| formula | symmetry | theory | volume [Å³/atom] |
|---|---|---|---|
| ordered SnS0.2Se1.8 | P3m1, #156 | r2SCAN+D3(BJ) | 26.0 |